Crystal  Space group  Case  Method  Remark  Result
H2O2-induced oxidation in water of the In–As linkage in an In(OH)2(H2O)–AsH2 cluster representing InAs  -  with 3 extra water molecules treated explicitly, 1 mol L⁻¹ etchant, oxidation via a multistep mechanism  PBE0-D3(BJ)/SMD//B3LYP-D4  this method missed its lab check; the change with temperature is unreliable; the metal has fewer neighbors than in many solids, so may react far more easily than its film; the metal may hold too few waters; ωB97M-V's barriers on metals are below measured ones  log10 of the Eyring rate constant per bond (s⁻¹) at 80 °C and 1 M etchant -2.4
gallium mononitride  -  complex of iron incorporated on the gallium sublattice and arsenic incorporated on the nitrogen sublattice (Fe_Ga–As_N), charge +2, spin 5/2, about Cs symmetry, nucleus: Ga with 4 N at 1.93 to 1.96 Å, 3.27 Å from the atom with the most spin, mean of 4 alike  HSE06 hybrid DFT  a state with opposed spins is lower; not HSE06's ground state; the isotropic part lacks core polarization  gallium-69 contact hyperfine constant 8.19 MHz; ⁶⁹Ga anisotropic hyperfine parameter b (A∥ = a + 2b) 1.27 MHz
zinc telluride  -  copper incorporated on the zinc sublattice (Cu_Zn), total magnetic moment 1 μB for q = 0 and 0 μB for q = -1  HISS  -  configuration-coordinate difference ΔQ between the q = 0 and q = -1 equilibrium geometries 2.04 amu^½ Å; ΔR_max between charge states 0 and -1 0.06 Å
aluminium nitride  -  tantalum incorporated on the aluminum sublattice (Ta_Al), charge +1, spin 1/2, about Cs symmetry, nucleus: Al with 4 N at 1.87 to 1.89 Å, 3.22 Å from the atom with the most spin, mean of 2 alike  r2SCAN on HSE06 geometries  the isotropic part lacks core polarization  ²⁷Al isotropic hyperfine coupling constant 9.14 MHz; b(²⁷Al) = (A∥ − A_iso)/2 0.97 MHz
CH2CHCH2 adsorbed on Si-terminated NiSi2(111) precovered with 7.8 Si per nm²  -  1.15 nm² cell  RPBE//rev-vdW-DF2  the same calculation in rev-vdW-DF2 missed its lab check on clean surfaces; the surface itself rearranges  E_f (vs. CH4(g), H2(g)) 2.94 eV; weakening of adsorption relative to the clean surface (positive if weaker) -0.23 eV
near-interface N dangling-bond defect (N bonded to two Si) with additional F in Si2N2O/Si(001)  -  4.6 Å into the a-Si2N2O from interface 1  r2SCAN meta-GGA  one site in one model; the site was built around H, so may be tight; a lower structure may be missing; not checked against measurements  F dissociation energy to an interstitial site 3.3 Å into a-Si2N2O, EF at the Si VBM (positive if bound) -0.82 eV; EB for F relative to F_i 3.3 Å into a-Si2N2O (EF at Si midgap, EB > 0 bound) -1.58 eV; binding energy of F referenced to interstitial F (3.3 Å into the amorphous Si2N2O), Fermi energy at the CBM of Si, positive = bound -2.33 eV
AlMo3  Pm-3n, no. 223  sodium incorporated on the aluminum sublattice (Na_Al)  r2SCAN meta-GGA  not checked against measurements  Na impurity formation energy, referenced to bulk Na and bulk Al 4.67 eV
Ni substituting for Ti at the coincidence interface of C54 TiSi2(001) with two sheets of graphene  -  one solute atom per 0.59 nm², matched at 1:4 surface cells, rotated by 0.1°, graphene strained by -2.8% and -3.4%, with a the shortest axis and c the longest  RPBE+D4  the same calculation in r2SCAN missed its lab check; an idealized interface, with no sites tried inside the graphene; its dispersion energy is unsure; its electronic state is unsure; the fracture surfaces are metastable  Rice-Wang strengthening energy per solute atom (positive = strengthening, negative = embrittling), solute remaining on the TiSi2 surface -0.39 eV
ruthenia  P42/mnm, no. 136  V_O–Cl complex, Cl adjacent to 3 Ru and 5 O  r2SCAN+rVV10 on rescaled r2SCAN geometries  not checked against measurements; run without spin, though r2SCAN would give the crystal moments  vacancy trapping energy of interstitial chlorine neglecting zero-point energy (positive when trapping is favorable) 6.47 eV; energy released when the vacancy captures an interstitial Cl atom (positive if exothermic, with r²SCAN zero-point correction) 6.46 eV
amorphous indium-gallium oxide (1:1 In:Ga)  -  O atom (bonded to 1 In and 2 Ga; 2.65 Å from the defect) at interstitial H (charge -1; as H on metal; nearest metals Ga at 1.5 Å, Ga at 1.7 Å, Ga at 2.9 Å, In at 3.0 Å and In at 3.3 Å)  r2SCAN meta-GGA  such values missed their lab check; a learned potential made the glass; usually not the lowest form at this charge  oxygen-17 quadrupolar coupling C_Q 5.34 MHz; ηQ 0.65
fluorine-on-oxygen substitutional defect in amorphous indium-gallium-zinc oxide (In:Ga:Zn molar ratio of 1:1:2)  -  O site originally coordinated by two Ga at 1.79 and 1.85 Å and one Zn at 1.94 Å  r2SCAN meta-GGA  a learned potential made the glass; not checked against measurements; one site in one model; it settled at another place or with other bonds  Fermi level, counted upwards from the conduction band minimum, at which the ion takes two electrons and parts into a neutral O vacancy and a distant ion (charge +1) 0.33 eV
rutile tin(IV) oxide  -  zinc incorporated on the tin sublattice (Zn_Sn), charge +1, spin 3/2, about Cs symmetry, nucleus: O with 2 Sn at 2.18 to 2.19 Å and 1 Zn at 2.28 Å, 2.88 Å from the atom with the most spin  HSE06 hybrid DFT  a lower, rearranged state exists  a_iso(¹⁷O) -16.5 MHz; ¹⁷O anisotropic hfi parameter (A∥ − a)/2 -44.0 MHz; CQ(¹⁷O) -13.7 MHz; quadrupolar asymmetry parameter ηQ 0.11; Voronoi spin population of the atom 0.929 electrons; local s-channel spin population (PAW-sphere projection) 0.013 electrons
step Mo(CO)6* + O* → Mo(CO)5* + CO2* on Mo(321) with a preadsorbed O coverage of 10.8 nm⁻²  -  A = 1.67 nm²  harmonic transition-state theory on rev-vdW-DF2  this method missed its lab check on clean surfaces' barriers; an adsorbed state may be short-lived; the barrier may be too high, as the path starts above the reactants' lowest state; may be too fast, as any rise to the separated fragments isn't counted  lg(kf/s⁻¹) at 200 °C, site-normalised, unit coverages -26.7; lg(kf/s⁻¹) at 300 °C, site-normalised, unit coverages -20.1; lg(kf/s⁻¹) at 400 °C, site-normalised, unit coverages -15.4
Si52N56H16 supercell representing Si-rich amorphous SiN:H with 13 at% H  -  reaction Si-Si + H2 → Si-H + H-Si of one molecule with one Si-Si bond, attack at Si bearing 2 N and 2 Si, leaving Si bearing 1 N and 3 Si at 109°, 112° and 126° to the reacting bond, one 2.6 Å bond chosen for low transition-state energy  PBE0-D3(BJ) on r2SCAN+rVV10 geometries  not checked against measurements; the glass is a bond-switching model  E(pre-reaction complex) − E(empty glass) − E(free molecule) -0.16 eV
α-cristobalite SiO2 (101) with silanol number αOH = 4.9 nm⁻² (single silanols)  -  B atom (in a molecule with no bond to the surface; bonded to 3 O) of intact adsorbed B(OMe)3, coverage 0.61 × 10¹⁴ cm⁻²  r2SCAN on r2SCAN+rVV10 geometries  -  Bader effective charge of boron in the ground state 2.35 e; Bader charge of B with the core hole (hole charge included) 2.08 e; Bader electrons gained by the adsorbate upon core-hole creation (overestimates the charge transfer) 0.08
4H-SiC  P63mc  Mg on Si's site next to N on C's site, in its lowest form at each charge  DD-r2SCAN  not checked against measurements  (0/-) acceptor level above the valence band 0.91 eV; rate of change with pressure of ET − EV for the (0/-1) level 1 meV/GPa; pressure coefficient of EC − ε(0/-1) 2 meV/GPa
scission of surface-bound (CH3)2NNH2 into surface-bound N(CH3)2 and NH2 on Rh(111) predosed with F to 9.9 atoms/nm²  -  A = 1.01 nm²  optB88-vdW//rev-vdW-DF2  the same calculation in rev-vdW-DF2 missed its lab check on clean surfaces' barriers; the barrier may be too high, as the path starts above the reactants' lowest state; any barrier to entering the layer is left out  transition-state level on the energy profile, with the gas-phase reactant as zero -1.89 eV
amorphous In-Ga-Zn-O (In:Ga:Zn = 1:1:4)  -  H atom (of a hydroxyl; nearest O at 1.025 and 1.54 Å; its O has Zn at 2.01 Å (which has 4 O), Zn at 2.06 Å (3 O), Zn at 2.08 Å (5 O)) at interstitial H (charge -1; as a hydroxyl; nearest metals Zn at 2.3 Å, Zn at 2.5 Å, Zn at 2.5 Å, Zn at 2.6 Å and Zn at 2.9 Å)  HSE06 on r2SCAN geometries  such values missed their lab check, which had only other elements; a learned potential made the glass; metals trap two of the electrons, and in HSE06 such forms are almost never as stable as charge +1; includes a lasting rearrangement of the glass  C_Q(²H) 0.142 MHz; ηQ 0.04
gas-phase protolysis Ni(CH2CHCH2)Cp + CH3C(O)OH → Ni(CH3C(O)O)Cp + CH3CHCH2  -  -  PBE0-D3(BJ)//ωB97X-D3(BJ)  the same calculation in ωB97M-V missed its lab check on activation energies  enthalpy of activation at 298 K (triplet pathway, from separated reactants) 21.9 kJ/mol
Ta(110) clean surface  -  reaction NMe2* + H* → HNMe2 (ligand's removal by adsorbed hydrogen; following HNMe2 → NMe2* + H*), surface supercell of 1.23 nm²  transition-state theory on rev-vdW-DF2//r2SCAN+rVV10  not checked against measurements; the products lie above the transition state  log10 of k in 1/s for the activated step at a temperature of 100 °C -9.9; log10 of k in 1/s for the activated step at a temperature of 200 °C -4.8; log10 of k in 1/s for the activated step at a temperature of 300 °C -1.5; log10 of k in 1/s for the activated step at a temperature of 400 °C 0.8
hydroxylated monoclinic HfO2(-111), with 2.3 terminal OH and 2.3 bridging OH per nm², then modified (OH replaced by Br: 3.1 per nm²)  -  recoil ejection of Br from the surface, kick along the outward normal to the Br atom, which has 2 Br-Hf bonds to the surface and lies 0.29 Å below the highest atom, 1.31 nm² cell at 0 K  r2SCAN molecular dynamics  not checked against measurements; it probably comes clear as an ion, and the cost of making it neutral is counted  minimum recoil energy for ejection 6.02 eV; minimum recoil energy for ejection over the removal energy at frozen geometry 1.17
amorphous indium-zinc oxide (1:3 In:Zn)  -  O atom (bonded to 2 In and 3 Zn; 3.40 Å from the defect) at an O vacancy (charge 0; the missing O was bonded to 1 In and 3 Zn; nearest metals Zn at 1.6 Å, Zn at 1.8 Å, Zn at 1.8 Å, In at 2.6 Å and Zn at 3.1 Å)  r2SCAN meta-GGA  such values missed their lab check; a learned potential made the glass  oxygen-17 quadrupolar coupling C_Q -1.83 MHz; ηQ 0.53
amorphous In-Ga-Zn-O (In:Ga:Zn = 1:3:2)  -  O atom (bonded to 2 In and 2 Ga; 2.42 Å from the defect) at an O vacancy (charge +2; the missing O was bonded to 1 In, 2 Ga and 1 Zn; nearest metals In at 2.1 Å, Zn at 2.3 Å, Ga at 2.4 Å, Ga at 2.4 Å and In at 2.8 Å)  r2SCAN meta-GGA  not checked against measurements; a learned potential made the glass; without the cell's charged background, about 0.2 eV higher per unit of positive charge; with the core hole its sign may differ  O 1s XPS binding energy shift (initial-state approximation) referenced to the mean of all O sites in the defect-free film 0.79 eV; initial-state ΔBE(O 1s) vs. the same atom without the defect 0.58 eV
unsupported (10-10) film of hexagonal (P-3m1) La2O3, 4 cation layers thick  -  indexed with a = 3.9 Å, b = 3.9 Å, c = 6.1 Å, (2×1) slab, each surface with 5 adsorbed H2O per 48 Å²  one-shot HSE06 on r2SCAN+rVV10 orbitals and geometries  this method missed its lab check; sensitive to the arrangement of H; the k-mesh can miss a band edge  ionisation potential from the bulk valence band maximum averaged over the two faces 6.23 eV